Simulation summary

r2SCAN+D4 predicts that V$_6$MoSe$_{14}$(0001) surface (P6$_3$/m, #176) has a surface energy of 0.15 J/m2.
r2SCAN meta-GGA predicts that YbCoGe$_2$(131) surface (Cmcm, #63) (no spin) has a surface energy of 1.13 J/m2.
r2SCAN meta-GGA predicts that Sc$_5$Hg$_2$B$_8$(0001) surface (R$\bar{3}$m, #166) has a surface energy of 0.71 J/m2.
r2SCAN meta-GGA predicts that Y$_8$AgIn$_7$O$_{24}$(01$\bar{1}$) surface (P$\bar{1}$, #2) has a surface energy of 1.21 J/m2.
r2SCAN meta-GGA predicts that the (0001) surface of Rh2O3 (R-3c) has a surface energy of 1.60 J/m2.
r2SCAN meta-GGA gives orthorhombic calcium zirconium trioxide(100) surface a surface energy of 1.31 J/m2.
r2SCAN+U gives BaMnO$_2$(11$\bar{2}$2) surface (P3$_1$21, #152) a surface energy of 0.90 J/m2.
r2SCAN+rVV10 predicts that Hf$_6$AgHg(100) surface (Pm$\bar{3}$, #200) has a surface energy of 2.21 J/m2.
r2SCAN+rVV10 gives Nb$_5$S$_8$(20$\bar{1}$) surface (C2/m, #12) a surface energy of 0.39 J/m2.
r2SCAN meta-GGA gives the (100) surface of NdNiSi2 (Cmcm) (no spin) a surface energy of 1.58 J/m2.
r2SCAN meta-GGA predicts that MnFe$_5$Si$_4$(021) surface (Cmcm, #63) has a surface energy of 1.74 J/m2.
r2SCAN+rVV10 gives Tl$_2$Pd$_3$Se$_4$(001) surface (Fmmm, #69) a surface energy of 0.26 J/m2.